Crystal; Case; Theory; Remark; Result
H3PO4-facilitated splitting of the Si–N linkage of Si(NHSiH3)(NH2)2-NHSiH3 (a molecular model of silicon nitride) by water in aqueous media; plus 3 explicit H2O, etchant conc. 1 M, proceeding associatively; LC-ωPBE-D3(BJ)/SMD//B3LYP-D4; "this method missed its lab check; in ωB97M-V/SMD it lies below a neighboring minimum, so is no barrier from that side"; "ΔG(TS3, 2 H transfers) vs. separated reactants at 25 °C -6.4 kJ mol⁻¹; Gibbs free energy change at 25 °C from the separated reactants to transition state 4 (H-transfer step) -37.3 kJ mol⁻¹; Gibbs energy change from the isolated reactants to the fifth transition state (H transfer) at 25 °C -30.4 kJ mol⁻¹"
the aqueous cleavage of the Si-Si bond of SiH2(SiH3)-SiH3 (a cluster model of silicon) by F⁻; 1 further explicit water, etchant at 1 mol/L, associative path; DLPNO-CCSD(T)/CBS//B3LYP-D4 plus ωB97M-V/SMD solvation; "this method missed its lab check; no saddle was found, so a constrained structure stands in for it; with so few waters the separated reactants lie too high, so the etchant seems too reactive"; Gibbs energy ΔG of transition state 3 (silicon–oxygen bond formation) at 25 °C with respect to the reactants at infinite separation 63.9 kJ mol⁻¹
the aqueous cleavage of the Ga-O bond of [Ga(OH)3-OSi(OH)3]⁻ (a cluster model of a silicate of Ga) by H3PO4; 3 further explicit waters, etchant at 1 mol/L, a path on which the metal first binds the new group; ωB97M-V/C-PCM//B3LYP-D4; "this method missed its lab check; no saddle was found, so a constrained structure stands in for it; includes the metal's uptake of water; the metal may hold too few waters; forms with a further bridge, which can be much lower, were left out"; free energy of the third transition state (Ga-O bond breaking) with respect to the isolated reactants at 25 °C -5.6 kJ mol⁻¹
aqueous cleavage of the Hf-O bond of Hf(OH)3-OY(OH)2(H2O) (a cluster model of doped or mixed HfO2) by HF2⁻; plus 3 explicit H2O, etchant conc. 1 M, route beginning with attachment of the incoming group to the metal; ωB97M-V/SMD//B3LYP-D4; "this method missed its lab check; no saddle was found, so a constrained structure stands in for it; includes the metal's uptake of water; the metal may hold too few waters; forms with a further bridge, which can be much lower, were left out"; free energy of the third transition state (Hf-O bond breaking) with respect to the isolated reactants at 25 °C -100.0 kJ mol⁻¹
the aqueous cleavage of the Si-N bond of SiF3-N(SiH3)2 (a cluster model of silicon nitride) by water (helped by F⁻); 3 further explicit waters, etchant at 1 mol/L, associative path; ωB97M-V/SMD//B3LYP-D4; "this method missed its lab check; in ωB97M-V/SMD it lies below a neighboring minimum, so is no barrier from that side"; "ΔG(TS3, 2 H transfers) vs. separated reactants at 25 °C 14.8 kJ mol⁻¹; Gibbs energy change from the isolated reactants to the fifth transition state (H transfer) at 25 °C 6.3 kJ mol⁻¹; free-energy change at 25 °C on going from the separated reactants to the sixth transition state (cleavage of the Si-N bond) 1.9 kJ mol⁻¹"
reaction of Si(NHSiH3)(OH)2-NHSiH3 (SiN cluster model) with liquid water to break the Si-N bond; pure water, 3 explicit water molecules added, via the associative pathway; ωB97M-V/C-PCM//B3LYP-D4; "this method missed its lab check; in ωB97M-V/SMD it lies below a neighboring minimum, so is no barrier from that side"; free energy of the third transition state (Si-N bond breaking) with respect to the isolated reactants at 25 °C 30.3 kJ mol⁻¹
the aqueous cleavage of the Ge-Si bond of GeHF2-SiH3 (a cluster model of SiGe) by OH⁻; 3 further explicit waters, etchant at 1 mol/L, associative path; LC-ωPBE-D3(BJ)/SMD//B3LYP-D4; "this method missed its lab check; in ωB97M-V/SMD it lies below a neighboring minimum, so is no barrier from that side"; ΔG‡ for H transfer via TS3 measured from the separated reactants at 25 °C 89.8 kJ mol⁻¹
HF2⁻-induced splitting of Si(GeH3)3-GeH3 (SiGe model cluster) at its Si–Ge bond under aqueous conditions; plus 3 explicit H2O, etchant conc. 1 M, proceeding associatively; LC-ωPBE-D3(BJ)/SMD//B3LYP-D4; "this method missed its lab check; in ωB97M-V/SMD it lies below a neighboring minimum, so is no barrier from that side"; ΔG‡ for H transfer via TS3 measured from the separated reactants at 25 °C 108.0 kJ mol⁻¹
the aqueous cleavage of the Si-O bond of Si(OSiH3)(OH)2-OSiH3 (a cluster model of SiO2) by HF; 6 further explicit waters, etchant at 1 mol/L, associative path; ωB97M-V/C-PCM//B3LYP-D4; "this method missed its lab check; in ωB97M-V/SMD it lies below a neighboring minimum, so is no barrier from that side"; free energy of the third transition state (Si-O bond breaking) with respect to the isolated reactants at 25 °C 39.9 kJ mol⁻¹
cleavage of the Ge–O bond by HCl in water for the GeF3-OGe(OH)3 cluster model of GeO2; with 3 extra water molecules treated explicitly, 1 mol L⁻¹ preassembled etchant, via an associative pathway; PBE0-D3(BJ)/SMD//B3LYP-D4; "this method missed its lab check; in ωB97M-V/SMD it lies below a neighboring minimum, so is no barrier from that side"; ΔG‡ for H transfer via TS3 measured from the separated reactants at 25 °C -29.6 kJ mol⁻¹
cleavage of the Si-N bond in SiH2(NH2)-NHSiH3 (a model cluster for hydrogen-rich silicon nitride or polysilazane) by aqueous H3PO4; plus 3 explicit H2O, etchant conc. 1 M, proceeding associatively; PBE0-D3(BJ)/SMD//B3LYP-D4; "this method missed its lab check; no saddle was found, so a constrained structure stands in for it"; free energy of the third transition state (Si-N bond breaking) with respect to the isolated reactants at 25 °C -10.6 kJ mol⁻¹
Si(OH)3–OSiH3 + H2O (aqueous Si–O cleavage assisted by H3PO4, SiO2 cluster model); plus 3 explicit H2O, etchant conc. 1 M, proceeding associatively; ωB97M-V/C-PCM//B3LYP-D4; "this method missed its lab check; in ωB97M-V/SMD it lies below a neighboring minimum, so is no barrier from that side"; "ΔG‡ for H transfer via TS3 measured from the separated reactants at 25 °C 82.4 kJ mol⁻¹; Gibbs free energy of the fourth transition state (Si-O bond cleavage) relative to the separated reactants at 25 °C 85.5 kJ mol⁻¹"
nucleophilic cleavage by F⁻ of the Si–N bond in the Si(OH)3-N(SiH3)2 cluster model of Si3N4 in aqueous media; plus 3 explicit H2O, etchant conc. 1 M, proceeding associatively; ωB97M-V/SMD//B3LYP-D4; "this method missed its lab check; in ωB97M-V/SMD it lies below a neighboring minimum, so is no barrier from that side"; TS3 free energy vs. free reactants (H transfer with Si-N bond rupture, 25 °C) 73.4 kJ mol⁻¹
nucleophilic cleavage by F⁻ of the Si–N bond in the Si(NH2)F2-NH2 cluster model of Si3N4 in aqueous media; plus 3 explicit H2O, etchant conc. 1 M, proceeding associatively; PBE0-D3(BJ)/SMD//B3LYP-D4; "this method missed its lab check; in ωB97M-V/SMD it lies below a neighboring minimum, so is no barrier from that side"; ΔG(TS3, 2 H transfers) vs. separated reactants at 25 °C 19.3 kJ mol⁻¹
aqueous-phase rupture of the Si–O linkage in Si(OH)2F-OSi(OH)3, a cluster mimicking SiO2, by a pair of HF molecules; with 3 extra water molecules treated explicitly, 1 mol L⁻¹ preassembled etchant, via an associative pathway; PBE0-D3(BJ)/SMD//B3LYP-D4; "this method missed its lab check; in ωB97M-V/SMD it lies below a neighboring minimum, so is no barrier from that side"; free energy of the third transition state (Si-O bond breaking) with respect to the isolated reactants at 25 °C 41.3 kJ mol⁻¹
aqueous cleavage of the B-N bond of B(NH2)(OH)-NHB(NH2)2 (a cluster model of boron nitride) by HF with H3O⁺; with 3 extra water molecules treated explicitly, 1 mol L⁻¹ preassembled etchant, via an associative pathway; ωB97M-V/C-PCM//B3LYP-D4; "this method missed its lab check; no saddle was found, so a constrained structure stands in for it"; free energy of the third transition state (B-N bond breaking) with respect to the isolated reactants at 25 °C -20.0 kJ mol⁻¹
HF2⁻-induced splitting of SiF3-OSi(OH)3 (SiO2 model cluster) at its Si–O bond under aqueous conditions; plus 3 explicit H2O, etchant conc. 1 M, proceeding associatively; DLPNO-CCSD(T)/CBS//B3LYP-D4 plus ωB97M-V/SMD solvation; "this method missed its lab check; in ωB97M-V/SMD it lies below a neighboring minimum, so is no barrier from that side"; ΔG‡ for H transfer via TS3 measured from the separated reactants at 25 °C -36.0 kJ mol⁻¹
Si-C cleavage by HF(aq) in Si(OH)3-CH2SiH3 (cluster model for SiC or SiCO); dissociative mechanism, 3 additional explicit waters, etchant concentration 1 mol/L; DLPNO-CCSD(T)/CBS//B3LYP-D4 plus ωB97M-V/SMD solvation; "this method missed its lab check; no saddle was found, so a constrained structure stands in for it"; TS3 free energy relative to infinitely separated reactants (Si–F bond-forming step with 3 H transfers, T = 25 °C) 148.9 kJ mol⁻¹
F⁻-promoted Ge–Si bond hydrolysis of the SiGe cluster model Ge(SiH3)(OH)2-SiH3 in water; plus 3 explicit H2O, etchant conc. 1 M, proceeding associatively; LC-ωPBE-D3(BJ)/SMD//B3LYP-D4; "this method missed its lab check; in ωB97M-V/SMD it lies below a neighboring minimum, so is no barrier from that side"; ΔG(TS3, 2 H transfers) vs. separated reactants at 25 °C 135.4 kJ mol⁻¹
the aqueous cleavage of the Al-O bond of Al(OH)2(H2O)-OSi(OH)3 (a cluster model of a silicate of Al) by F⁻; 3 further explicit waters, etchant at 1 mol/L, a path on which the metal first binds the new group; PBE0-D3(BJ)/SMD//B3LYP-D4; "this method missed its lab check; in ωB97M-V/SMD it lies below a neighboring minimum, so is no barrier from that side; includes the metal's uptake of water; the metal may hold too few waters; forms with a further bridge, which can be much lower, were left out"; free energy of the third transition state (Al-O bond breaking) with respect to the isolated reactants at 25 °C -13.4 kJ mol⁻¹
Si-N bond breaking by aqueous NH4⁺/HF2⁻ etchant in the Si nitride model cluster Si(OH)3-NHSiH3; with 3 extra water molecules treated explicitly, 1 mol L⁻¹ preassembled etchant, via an associative pathway; ωB97M-V/SMD//B3LYP-D4; "this method missed its lab check; in ωB97M-V/SMD it lies below a neighboring minimum, so is no barrier from that side"; free energy of the third transition state (Si-N bond breaking) with respect to the isolated reactants at 25 °C -4.7 kJ mol⁻¹
aqueous-phase reaction of HF2⁻ with Si(SiH3)2(OH)-SiH3 (Si cluster model) that breaks the Si-Si bond; plus 2 explicit H2O, etchant conc. 1 M, proceeding associatively; DLPNO-CCSD(T)/CBS//B3LYP-D4 plus ωB97M-V/SMD solvation; "this method missed its lab check; in ωB97M-V/SMD it lies below a neighboring minimum, so is no barrier from that side"; ΔG‡ for H transfer via TS3 measured from the separated reactants at 25 °C 69.3 kJ mol⁻¹
aqueous GeCl2(OH)-OGeH3 + HF + H3O⁺ reaction (Ge–O cleavage, GeO2 cluster model); with 3 extra water molecules treated explicitly, 1 mol L⁻¹ preassembled etchant, via an associative pathway; r2SCAN-D4/SMD//B3LYP-D4; "this method missed its lab check; no saddle was found, so a constrained structure stands in for it"; free energy of the third transition state (Ge-O bond breaking) with respect to the isolated reactants at 25 °C 28.7 kJ mol⁻¹
wet-etch step in which aqueous H3O⁺ hydrolyzes the Si-C bond of a Si(OH)3-CH(SiH3)2 cluster representing SiC or SiCO; dissociative mechanism, 3 additional explicit waters, etchant concentration 1 mol/L; PBE0-D3(BJ)/SMD//B3LYP-D4; "this method missed its lab check; no saddle was found, so a constrained structure stands in for it; probably too high, as the hydronium must stay beside the bond"; Gibbs energy ΔG of transition state 3 (silicon–oxygen bond formation) at 25 °C with respect to the reactants at infinite separation 130.9 kJ mol⁻¹
cleavage of the Si–Si bond in the Si cluster model Si(OH)2F-SiH3 by aqueous F⁻; plus 3 explicit H2O, etchant conc. 1 M, proceeding associatively; ωB97M-V/SMD//B3LYP-D4; "this method missed its lab check; in ωB97M-V/SMD it lies below a neighboring minimum, so is no barrier from that side"; ΔG‡ for H transfer via TS3 measured from the separated reactants at 25 °C 26.3 kJ mol⁻¹
wet chemical oxidation of the Ga-P bond in GaP (cluster model Ga(OH)2(H2O)-PH2) by aqueous Br2; 3 additional explicit water molecules, 1 M etchant, stepwise oxidation; ωB97M-V/C-PCM//B3LYP-D4; "this method missed its lab check; in ωB97M-V/SMD it lies below a neighboring minimum, so is no barrier from that side; the vibrations don't confirm a saddle; includes the metal's uptake of water; the metal may hold too few waters"; Gibbs energy of the third transition state relative to the separated reactants (Ga-Br forms and P-Br breaks, 25 °C) -164.3 kJ/mol
aqueous cleavage of the Si-H bond of Si(AsH2)(SiH3)(OH)-H (a cluster model of silicon with arsenic) by F⁻; plus 3 explicit H2O, etchant conc. 1 M, proceeding associatively; ωB97M-V/C-PCM//B3LYP-D4; "this method missed its lab check; in ωB97M-V/SMD it lies below a neighboring minimum, so is no barrier from that side"; ΔG‡ for H transfer via TS3 measured from the separated reactants at 25 °C 61.6 kJ mol⁻¹
the aqueous cleavage of the Si-H bond of SiH2(GeH3)-H (a cluster model of SiGe) by OH⁻; 3 further explicit waters, etchant at 1 mol/L, associative path; LC-ωPBE-D3(BJ)/SMD//B3LYP-D4; "this method missed its lab check; in ωB97M-V/SMD it lies below a neighboring minimum, so is no barrier from that side"; ΔG‡ for H transfer via TS3 measured from the separated reactants at 25 °C 59.6 kJ mol⁻¹
H2PO4⁻-mediated Si–N bond breaking in the Si(NH2)2(OH)-NHSiH3 cluster model of silicon nitride in water; plus 3 explicit H2O, etchant conc. 1 M, proceeding associatively; r2SCAN-D4/SMD//B3LYP-D4; "this method missed its lab check; the vibrations don't confirm a saddle"; free energy of the third transition state (Si-N bond breaking) with respect to the isolated reactants at 25 °C -9.3 kJ mol⁻¹
aqueous reaction GeH3-OH + HF (Ge-O bond cleavage); plus 3 explicit H2O, etchant conc. 1 M, proceeding associatively; DLPNO-CCSD(T)/CBS//B3LYP-D4 plus ωB97M-V/SMD solvation; "this method missed its lab check; no saddle was found, so a constrained structure stands in for it"; free energy of the third transition state (Ge-O bond breaking) with respect to the isolated reactants at 25 °C 13.0 kJ mol⁻¹
aqueous cleavage of the Si-O bond of Si(CH=CH2)(OH)2-OSiH3 (a cluster model of a low-k film or a silane's monolayer) by H3PO4; plus 3 explicit H2O, etchant conc. 1 M, proceeding associatively; ωB97M-V/SMD//B3LYP-D4; "this method missed its lab check; in ωB97M-V/SMD it lies below a neighboring minimum, so is no barrier from that side"; free energy of the third transition state (Si-O bond breaking) with respect to the isolated reactants at 25 °C 64.9 kJ mol⁻¹
aqueous cleavage of the Zn-O bond of Zn(OH)(H2O)2-OIn(OH)2(H2O) (a cluster model of an oxide of In, Ga, Zn or Sn, such as IGZO or ITO) by oxalic acid; plus 3 explicit H2O, etchant conc. 1 M, route beginning with attachment of the incoming group to the metal; PBE0-D3(BJ)/SMD//B3LYP-D4; "this method missed its lab check; no saddle was found, so a constrained structure stands in for it; includes the metal's uptake of water; the metal may hold too few waters; forms with a further bridge, which can be much lower, were left out"; free energy of the third transition state (Zn-O bond breaking) with respect to the isolated reactants at 25 °C -60.1 kJ mol⁻¹